First-principles data

ordered CuBS0.5Se1.5 (P1)
functional: HSEsol
calculated band gap: 2.33 eV

Bi2TlS4Cl (C2/m), external pressure of 1.5 GPa
functional: GGA-PBEsol
volume: 22.6 Å³ per atom

ZnZrO3 (I4/mcm)
functional: r2SCAN meta-GGA
remark: doubtful
hole mass (harmonic mean over directions): 1.165 m_e

W2ReSSe5 (Cm), under biaxial strain of +1.5% in the (001) plane
functional: r²SCAN+D3(BJ)
longest distance from Re to its first shell of neighbours: 2.542 Å
strain normal to the (001) plane: -0.988 %

Ti2HfMoC4 (C2/m), -0.75% biaxial strain in the (001) plane
functional: HSE06 hybrid DFT
volume: 10.4 Å³ per atom

chalcopyrite CuBSe2, under biaxial strain of -4.5% in the (001) plane
functional: HSE06 hybrid DFT
calculated band gap: 2.65 eV

Hf4TiS5Se5 (P3m1), +2% biaxial strain in the (0001) plane, other dimensions held
functional: r²SCAN+D3(BJ)
calculated smallest direct gap: 0.350 eV

ZnPt4Ni2Pd2 (Imm2)
functional: PET-OMat-S (machine-learned potential)
formation energy: -0.16 eV per atom

NbMn8Co3 (P3m1)
functional: r2SCAN meta-GGA
remark: doubtful
volume: 13.3 Å³ per atom

La2SnBr2 (R-3m)
functional: optPBE-vdW
volume: 36.8 Å³ per atom

SnPtTe4 (Imma)
functional: SG4
remark: doubtful
density of states within about 0.4 eV of the Fermi level: 0.471 states/eV per atom

Pb2FeTaO6 (P4/mmm), under biaxial strain of -3.6% in the (110) plane
functional: LDA+U
remark: not the ground state
net magnetic moment: 0.50 μB per atom